Simulation summary

With r²SCAN, we obtain for Gd substituting for Bi in Bi2Si3O9 [P63/m] (1 in 4) (remark: doubtful: it includes the strain energy of another functional's geometry) a substitutional energy of -5.9 eV.
Calculations on the point defect Al(Zn) (site 3 of 4) in ordered Hg0.375Zn0.625Te [Cm] (1 out of 10) with r²SCAN+SOC (remark: doubtful: it includes the strain energy of another functional's geometry) yield a substitutional energy of 0.9 eV.
Calculations on the point defect Zr(Nb) (12-fold site) in Nb5Se4 [I4/m] (1 out of 15) with MACE-MPA-0 (machine-learned potential) yield a substitutional energy of -0.4 eV.
Calculations on Ti substituting for Mn (site 1 of 2) in Mn3Co4Si [I4/mmm] (1 in 12) with MACE-MPA-0 (machine-learned potential) yield a substitutional energy of -0.8 eV.
With r²SCAN+rVV10+SOC, we obtain for Pb substituting for In (site 1 of 2) in In3AlAs4 [Amm2] (1 in 12) (remark: doubtful: it includes the strain energy of another functional's geometry) a substitutional energy of 1.5 eV.
With GGA-PBEsol, we obtain for the point defect Sr(Cd) in rock-salt CdS [Fm-3m] (1 out of 16) a substitutional energy of -3.1 eV.
With MACE-MPA-0 (machine-learned potential), we obtain for the point defect Ge(Cr) in A15 Cr3Si (1 out of 24) a substitutional energy of 1.6 eV.
Calculations on the point defect Zn(Pd) in CoPdNi2 [P-6m2] (1 out of 9) with GGA-PBEsol yield a substitutional energy of -1.0 eV.